Computed values

| formula | case | theory | remark | result |
|---|---|---|---|---|
| bare Ir(111) | Br atom (bonded to 2 Ir of the surface; one of 2 alike) of reacted SiBr4 (split into Br2Si (on Ir) and 2 × Br (on Ir)), coverage 0.98 per nm² | r2SCAN ΔSCF on r2SCAN+rVV10 geometries | not checked against measurements; other products may be lower | Br 3d5/2 binding energy shift relative to Br bonded to Si in gas-phase SiBr4 (work function of the adsorbate-free surface added) -2.43 eV; initial-state contribution to the Br 3d5/2 core-level shift relative to Br bonded to Si in gas-phase SiBr4, with the work function of the adsorbate-free surface added 0.75 eV; final-state effect on the Br 3d5/2 core-electron binding energy shift from Br bonded to Si in gaseous SiBr4, with energy scales aligned by adding the adsorbate-free surface's work function -3.18 eV |
| amorphous SiO2 surface with OH at an areal density of 4.1 nm⁻² | Br atom (in Br2Hf; bonded to Hf; one of 2 alike) of the adsorbed product of the step O-H* + O-HfBr3* → (O)2HfBr2* + HBr (earlier: HfBr4 binds at O-H and loses Br as HBr), adsorbate coverage of 0.69 per nm² | r2SCAN ΔSCF on r2SCAN+rVV10 geometries | not checked against measurements; one small patch, and a learned potential made the glass; the surface is metastable, as it has a lower form; the product may have lower forms | Br 3d5/2 core-electron binding energy shift (ΔCEBE) relative to Br bound to Hf in an isolated HfBr4 molecule -0.64 eV; initial-state part of BE(Br 3d5/2) − BE(3d5/2 of Hf-bonded Br in HfBr4 gas) -0.25 eV; final-state contribution to the Br 3d5/2 core-level shift relative to Br bonded to Hf in gas-phase HfBr4 -0.39 eV |
| bare Cu(111) | Br atom (bonded to Al) of intact adsorbed AlBr3, coverage 1.14 per nm² | RPBE ΔSCF on r2SCAN+rVV10 geometries | not checked against measurements | Br 3d5/2 binding energy shift relative to Br bonded to Al in gas-phase AlBr3 (work function of the adsorbate-free surface added) -2.69 eV |
| amorphous Al2O3 surface with OH at an areal density of 7.2 nm⁻² | Br atom (bonded to Ti; accepting an H bond from O; one of 2 alike) of intact adsorbed TiBr4, adsorbate coverage of 0.90 per nm² | HSE06 ΔSCF on r2SCAN+rVV10 geometries | not checked against measurements; one small patch, and a learned potential made the glass; the surface is metastable, as it has a lower form; partly dissociated, with a bond stretched by over 18%; a bond of the surface opens | Br 3d5/2 core-electron binding energy shift (ΔCEBE) relative to Br bound to Ti in an isolated TiBr4 molecule -2.46 eV |
| hydroxylated monoclinic HfO2(-111) surface (2.3 terminal OH/nm², 2.3 bridging OH/nm²) | Br atom (in Br2HHfO; bonded to Hf, and to Hf of the surface; one of 2 alike) of the adsorbed product of the step O-HfBr3* + H2O → O-HfBr2(OH)* + HBr (earlier: HfBr4 binds at O-H and loses Br as HBr), adsorbate coverage of 0.76 per nm² | HSE06 ΔSCF on r2SCAN+rVV10 geometries | not checked against measurements; the product may have lower forms | Br 3d5/2 core-electron binding energy shift (ΔCEBE) relative to Br bound to Hf in an isolated HfBr4 molecule -2.25 eV |